Computed values

* the reaction BH3* → BH2* + H* on Mo(110) precovered with 10.7 O per nm², 1.12 nm² cell: rev-vdW-DF2 (remark: this method missed its lab check on clean surfaces' barriers; the layer has a lower arrangement that the search missed; the barrier may be far too high, as the path may not begin at the reactant's lowest pose; the layer rearranges into a higher form than its reference, and a lower one may exist; the barrier may be too low, as DFT didn't follow the whole path) intrinsic activation energy of the surface step, from the adsorbed reactant 0.77 eV, change in apparent activation energy relative to the clean surface, both measured from the gas phase 1.29 eV
* reaction Ir(C2H4)2(acac)(g) + 35/4 O2(g) → Ir(s) + 7 CO2(g) + 2 CO(g) + 4 H2(g) + 7/2 H2O(g), acac: acetylacetonate: ωB97M-V with measured sublimation enthalpies (remark: this method missed its lab check) reaction enthalpy at 298 K -36.13 eV
* (101)-oriented α-cristobalite SiO₂ with a single-silanol surface concentration of 4.9 × 10¹⁴ cm⁻², surface O atom (bonded to Si, and to Sn of the adsorbate; 0.3 Å below the adsorbate-free surface's top heavy atom) beside the adsorbed product of the step Sn-O-H* + Hf(NMe2)4 → Sn-O-Hf(NMe2)3* + HNMe2 (earlier: SnCl4 binds at O-H and loses Cl as HCl, then H2O replaces the grafted group's Cl with OH, releasing HCl (three times)), θ = 0.61 nm⁻²: PBEsol ΔSCF on r2SCAN+rVV10 geometries (remark: its lab check passed, but had no case like this; the product may have lower forms) O 1s core ionization energy (relative to the vacuum level of the surface with no adsorbate, calibrated using one experimental peak) 536.79 eV, oxygen 1s core-electron binding energy shift (ΔCEBE) from the same level in the substrate -1.15 eV
* Sn_Ga point defect in suspended monolayer GaSe: r2SCAN+rVV10 stable charge state at midgap Fermi level 1 e
* the reaction Si2H6* → SiH3SiH2* + H* on Si-terminated C54-TiSi2(111) precovered with 8.8 Br per nm², 1.36 nm² cell: harmonic transition-state theory on rev-vdW-DF2 (remark: this method missed its lab check on clean surfaces' barriers; the surface itself rearranges; the layer rearranges into a higher form than its reference, and a lower one may exist; an adsorbed state may be short-lived; the layer has a lower arrangement that the search missed; the search may have missed a lower arrangement of the layer; may include a further rebuilding of the surface; the layer is metastable) 300 °C reverse rate constant per site at unit coverages, log10(k/s⁻¹) 3.4
* adsorbate-free Rh(111), C atom (bonded to 2 H, and to 3 Rh of the surface) of intact adsorbed CH2, θ = 1.01 nm⁻²: PBEsol ΔSCF on r2SCAN+rVV10 geometries (remark: at best metastable, as a reacted form is lower) binding energy Eb of the carbon 1s level with respect to the Fermi energy after calibration to one experimental line 283.86 eV
* Al + Mn system (two neutral atoms in free space), lowest electronic state found, unrestricted calculation: scalar-relativistic r2SCAN spin-squared expectation value ⟨S²⟩ at 0.45 Å 0.00, spin-squared expectation value ⟨S²⟩ at 0.5 Å 0.00, spin-squared expectation value ⟨S²⟩ at 0.6 Å 0.00, spin-squared expectation value ⟨S²⟩ at 0.7 Å 0.00, spin-squared expectation value ⟨S²⟩ at 0.8 Å 0.51, spin-squared expectation value ⟨S²⟩ at 0.9 Å 2.01
* an interstitial O2 molecule in amorphous InGaZnO4 of low density (5.53 g/cm³), at a site beside a void where it rests at charge 0 as a triplet O2 molecule, with O bonded to no metal, and O bonded to Zn at 2.28 Å: DD-PBE0 (remark: a learned potential made the glass; not checked against measurements, and a related check on crystals missed; one site in one model) effective U of the defect 0.70 eV
* Ru + Pd system (two neutral atoms in free space), best candidate found for the electronic ground state: scalar-relativistic r2SCAN excitation energy from the lowest to the next electron configuration found at 0.9 Å 0.42 eV, excitation energy from the lowest to the next electron configuration found at 1 Å 0.17 eV, excitation energy from the lowest to the next electron configuration found at 1.1 Å 0.12 eV, excitation energy from the lowest to the next electron configuration found at 1.2 Å 0.30 eV, excitation energy from the lowest to the next electron configuration found at 1.3 Å 0.28 eV, excitation energy from the lowest to the next electron configuration found at 1.4 Å 0.10 eV
* Al(C₂H₅)F₂ on the mixed aluminum/nickel-terminated NiAl (110) surface: detailed balance with unit sticking on rev-vdW-DF2 (remark: this method missed its lab check on binding energies) log10 k_des (s⁻¹) at 200 °C -0.8, log10 k_des (s⁻¹) at 300 °C 2.5, log10 k_des (s⁻¹) at 400 °C 4.7
* dissociative electron capture by gaseous RhOI₂ to give RhOI + I⁻: r2SCAN-D4//ωB97X-D3(BJ) (remark: not checked against measurements) thermodynamic threshold (T = 0 K) -0.71 eV
* InMe3 adsorbed on hydroxylated rutile SnO2(110), with 4.7 terminal OH and 4.7 bridging OH per nm², 0.78 intact molecules per nm²: r2SCAN+rVV10 (remark: at best metastable, as a reacted form is lower in r2SCAN+rVV10) net Bader charge of the adsorbate -0.01 e, E_vac(after adsorption) − E_vac(before adsorption) 0.35 eV
* RhI₃ on MnP-type RhSi(011), Si-terminated, in the b < a < c axis setting: detailed balance with unit sticking on RPBE//rev-vdW-DF2 (remark: the same calculation in rev-vdW-DF2 missed its lab check on binding energies) log10 k_des (s⁻¹) at 200 °C -18.1, log10 k_des (s⁻¹) at 300 °C -11.8, log10 k_des (s⁻¹) at 400 °C -7.4
* cubic diamond (C), substitutional iridium (Ir_C): DD-RSH-CAM most positive stable charge state 1 e, lowest thermodynamically stable charge state -1 e
* GaAs (F-43m), Be on Ga's site at the Ga core of the 30° Shockley partial, Burgers vector 1/6⟨112⟩, line along ⟨110⟩, glide plane (111), core structure: glide set, with its core atoms paired along the line, one defect per 16.0 Å of line: r2SCAN nearest-neighbour distance of Be in the bulk, charge state -1 2.29 Å, Löwdin atomic charge on Be in the bulk (q = -1) 1.36 e
* NiSi (Pnma), molybdenum incorporated on the silicon sublattice (Mo_Si), element-rich limits at μi = μi(pure element) or where a vacancy formation energy reaches zero, other compounds neglected: PBEsol on r2SCAN geometries (remark: not checked against measurements) dissolution energy of Mo from bulk Mo (Ni-rich) 1.82 eV, dissolution energy of Mo from bulk Mo (Si-rich) 3.00 eV